PW91 predicts that orthorhombic NiSi (Pmmn, orthorhombic) (remark: doubtful: it includes the strain energy of another functional's geometry) has a formation energy of -0.42 eV/atom. In the lab, NiSi (Pnma) shows a formation enthalpy of -89.6 kJ/mol (298 K).

PW91 gives a neutral carbon vacancy (V_C) (next to 6 Hf) in rhombohedral Al₄Hf₂C₅ (R3̄m, rhombohedral) (vs. pure elements, 33 atoms/cell) (remark: doubtful: it includes the strain energy of another functional's geometry) a formation energy of 1.67 eV.

r2SCAN meta-GGA predicts that the (110) face of TiO₂-B (thickness t = 10.7 Å) has an electron affinity of 4.41 eV. Experimentally, TiO2 (phase not stated) has an electron affinity of 4.8 eV (single crystal, (110) face, derived from measured work function minus bulk Fermi level depth, UPS and conductivity).

r2SCAN meta-GGA gives a neutral sulfur vacancy (V_S) (next to 3 Cd and 1 Mg) in trigonal CdMg₃S₃Te (P3m1, trigonal) (vs. pure elements, 32 atoms/cell) a formation energy of 3.54 eV.